According to r²SCAN, the (21$\bar{3}$3) twin boundary of WC (WC structure) (remark: not checked against measurements) has a separation work with plain, relaxed crystal surfaces as the final state of 4.68 J/m2 and a bulk cleavage energy on the grain boundary planes of 8.54 J/m2.
According to DD-PBE0 on HSE06 geometries, H at an interstitial site next to H at an interstitial site in corundum (alumina) (charge +1, spin 1/2, about C1 symmetry, nucleus: O with 1 H at 1.06 Å and 4 Al at 1.91 to 2.15 Å, 2.14 Å from the atom with the most spin) (remark: this charge is never the stable one) has an isotropic ¹⁷O hyperfine constant A$_{iso}$ of -51.3 MHz, a ¹⁷O dipolar hyperfine coupling T (A∥ = a$_{iso}$ + 2T) of -19.4 MHz, a ¹⁷O NQCC of -4.73 MHz and a net spin within the atom's Voronoi cell of 0.106 electrons.
According to RPBE//r2SCAN+rVV10, the reaction SiH2* → SiH* + H* (decomposition of an adsorbed fragment; the group's H moves to a surface Si atom that is bonded to its site) bridging neighbouring atoms of two dimers in one row (Si and Si) on otherwise clean Si(001)-2×1 with in-plane strain ε∥ = −3.0% (periodic surface cell, 2.22 nm²) (remark: not checked against measurements; a state with two lone dangling bonds may have a lower, spin-polarized form; its electronic state is in doubt) has a reaction energy of 0.09 eV.
At the B2GP-PLYP-D3(BJ)//ωB97X-D3(BJ) level, the GeHF + H⁺ + 2e⁻ channel in the electron ionization of gas-phase GeH$_{2}$F (remark: not checked against measurements) shows a 0 K thermochemical threshold energy of 15.38 eV.
At the r2SCAN+rVV10 level, a freestanding HfO$_{2}$ membrane with (101) faces and 6 cation layers, derived from the tetragonal P42/nmc polymorph (indexed on a 3.6 × 3.6 × 5.2 Å cell, bare, doped with 1 Al for Hf and 1 F for O per 45 Å² cell, dopants in the second cation layer) (remark: not checked against measurements; the doped film is only metastable) shows a mean Al ECoN of 5.7, a ⟨d$_{bond}$⟩ of Al of 1.919 Å, a mean net atomic charge of Al from Bader analysis of 2.53 e, a mean number of cations bound to F of 2, a ⟨d$_{bond}$⟩ of F of 2.140 Å and a mean net atomic charge of F from Bader analysis of -0.87 e.
According to r2SCAN ΔSCF on r2SCAN+rVV10 geometries, an O atom (in HO2; bonded to H and O, and to Zr of the surface) of reacted H2O2 (split into HO2 (on Zr) and H (on O)) on bare monoclinic ZrO2(-111) (coverage 0.75 per nm²) (remark: not checked against measurements; other products may be lower; less sure, as electrons probably drifted into a level that the hole pulls down) has an O 1s CLS vs. gaseous H$_{2}$O$_{2}$ (O site bonded to H and O) of -2.35 eV and a final-state (screening) part of the O 1s shift (relative to O bonded to H and O in gaseous H2O2) of -3.02 eV.
At the scalar-relativistic r2SCAN level, the argon–vanadium neutral-atom pair in isolation (lowest electronic state found, relative to the separated-atom limit) (remark: not checked against measurements; r2SCAN's free V atom has a configuration that isn't the lowest in CCSD(T)) shows a two-body interaction energy at 1.4 Å separation of 17.34 eV, a two-body interaction energy at 1.5 Å separation of 11.71 eV, a two-body interaction energy at 1.6 Å separation of 7.813 eV, a two-body interaction energy at 1.8 Å separation of 3.348 eV, a two-body interaction energy at 2 Å separation of 1.365 eV and a two-body interaction energy at 2.2 Å separation of 0.535 eV.
At the GGA-PBEsol level, V2B3 in Cmcm (r2SCAN structure, axes c < a < b) shows a Sharvin conductance per unit area through the (111) plane of 0.774 ×10¹⁵ S/m².
At the r2SCAN-D4//ωB97X-D3(BJ) level, the gas-phase dissociative ionization e⁻ + Ru(allyl)Cl(CO)3 → Ru(allyl)(CO)3 + Cl⁺ + 2 e⁻ (remark: not checked against measurements) shows a 0 K thermochemical threshold energy of 16.45 eV.
At the r2SCAN+rVV10 level, tricarbonyl(2,3-dimethylbutadiene)ruthenium adsorbed on a full inhibitor layer of butylphosphonic acid (bound by BuPO3H2 → PC4H10O3* + ½ H2; 5.6 per nm²) on bare TiN(100) surface (simulation cell cross-section 1.78 nm²) shows a shortest H(molecule)–H(inhibitor) distance of 2.19 Å, a vertical distance of the precursor's Ru above the undisturbed layer's highest heavy atom of 4.0 Å and a Bader charge of the adsorbate of -0.01 e.
At the DD-PBE0 on HSE06 geometries level, Cu replacing Si in 4H-silicon carbide (4H polytype, charge +1, spin 1, on the hexagonal site of Si, about C1 symmetry, nucleus: Cu with 4 C at 2.00 to 2.02 Å, part of the defect, 2.01 Å from the atom with the most spin) (remark: transition-metal guests' couplings missed their lab check; much of the isotropic part may be the PAW potential's error; the orbital term is left out, and may be large) shows a copper-63 isotropic hyperfine parameter of -125 MHz.
According to RPBE//r2SCAN+rVV10, the reaction Zn(C2H5)* + F* + Zn(C2H5)2(g) → Zn(C2H5)2* + ZnF(C2H5)(g) at a top Zn atom (originally bonded to 5 F) on (110) ZnF$_{2}$ surface (1.65 nm^2 surface supercell) (remark: not checked against measurements; a state may be metastable) has a ligand uptake energy (negative = exothermic) of 0.72 eV.
At the B2GP-PLYP-D3(BJ)//ωB97X-D3(BJ) level, gaseous C2H3 (name: vinyl radical) shows an adiabatic ionization potential of 8.57 eV and an EA_adiab of 0.60 eV.
According to rev-vdW-DF2, the elementary step H$_{2}$* → 2 H* on RhAl(110) with mixed Al/Rh termination (remark: this method missed its lab check; it probably has a faster way to split) has an activation energy from the adsorbed reactant of 0.01 eV and a TS energy vs. gas-phase reactant of -0.51 eV.
At the r2SCAN+rVV10//rev-vdW-DF2 level, CH$_{3}$C(O)CHC(CH$_{2}$)O* → CH$_{2}$C(O)CHC(CH$_{2}$)O* + H* on the Ni/Si-terminated NiSi(010) surface (lattice parameters b < a < c) (remark: the same calculation in rev-vdW-DF2 missed its lab check) shows an activation energy from the adsorbed reactant of 0.92 eV.
According to PBE0-D3(BJ)/SMD//B3LYP-D4, the aqueous GeF$_{3}$-OGe(OH)$_{3}$ + F⁻ reaction (Ge–O cleavage, GeO$_{2}$ cluster model) (3 additional explicit water molecules, 1 M etchant, associative mechanism) (remark: this method missed its lab check; the change with temperature is unreliable) has a common logarithm of the transition-state theory (TST) rate per bond per second in 1 molar etchant at 80 °C of 7.9.